r2SCAN run on Rb2Sn(OH)6 (R-3) finished: principal EFG component V_zz at the O site = 11.5 ×10²¹ V/m², oxygen electric field gradient (EFG) asymmetry parameter = 0.82, magnitude of e²qQ/h at the O site = 7.11 MHz, max. NQR freq. (O) = 1.94 MHz, principal EFG component V_zz at the H site = 3.84 ×10²¹ V/m², hydrogen electric field gradient (EFG) asymmetry parameter = 0.03
r2SCAN run on intermetallic Ti3Zn5 (I4/mmm) finished: Ti 3d contribution to N(E_F) in states per eV per Ti atom = 0.83, Zn 3d contribution to N(E_F) in states per eV per Zn atom = 0.012